DFT results

With r2SCAN, we obtain for substitutional zinc (Zn_Si) near the interface in an amorphous SiO2-on-InGaZnO4 stack, both layers amorphous (4-coordinated site (all O) in amorphous SiO2, 1.0 Å away from interface 1) (remark: one site in one model; a metastable level in HSE06; includes a wider rearrangement of the stack; involves a charge at which the stack's own anions bond to each other; not converged with the cell's size; the same calculation in HSE06 missed its lab check) a transition level above valence band of amorphous InGaZnO4 (+1/0) of 1.17 eV.
Calculations on substitutional copper (Cu_Ga) near the interface in an amorphous Al2O3-on-InGaZnO4 stack, both layers amorphous (a-InGaZnO4 side of interface 1, d = 1.9 Å) with HISS (remark: one site in one model; a metastable level in HSE06; includes a wider rearrangement of the stack; involves a charge at which the stack's own anions bond to each other; its depth differs with its charge) yield a transition level above valence band of amorphous InGaZnO4 (+2/+1) of 1.58 eV.
With r2SCAN, we obtain for a Ga vacancy near the interface of amorphous HfO2 on amorphous InGaZnO4 (1.0 Å into the amorphous InGaZnO4 from interface 1) (remark: one site in one model; a metastable level in HSE06; the glass itself may hold the carrier; includes a wider rearrangement of the stack; an unsure charge correction; the same calculation in HSE06 missed its lab check) a transition level above valence band of amorphous InGaZnO4 (+3/+2) of 0.58 eV.